Calculated properties

compound  space group  system  theory  result
Cd3SSeTe  Cm, No. 8  -  HSE06  calculated energy gap 0.84 eV
RuWO5  Amm2, No. 38  (010) plane strained biaxially by +2.25%  r2SCAN  density of electronic states g(E) within roughly 0.2 eV on either side of the Fermi level 0.298 states/eV per atom; avg. in-plane stress (+ = tension) 11.05 GPa